Computed values

At the hybrid DFT (HSE06) level, Hf on Al's site next to S on N's site in wurtzite AlN [P63mc] (charge 0, spin 1, about C3v symmetry, nucleus: Al with 4 N at 1.84 to 1.91 Å, 3.2 Å from the atom with the most spin, mean of 6 alike) (remark: the isotropic part lacks core polarization) shows a smallest-magnitude principal value of the ²⁷Al hyperfine tensor of 1.16 MHz, a ²⁷Al principal hyperfine constant Aii (middle in magnitude) of 2.45 MHz and a largest-magnitude principal value of the ²⁷Al hyperfine tensor of 3.59 MHz.